DFT results

DFT (r2SCAN) run on the (101)[010] symmetric tilt grain boundary in rutile SnO2 finished: minimum O-O distance = 2.61 angstrom, shortest O-Sn distance = 2.03 angstrom, minimum Sn-Sn distance = 3.20 angstrom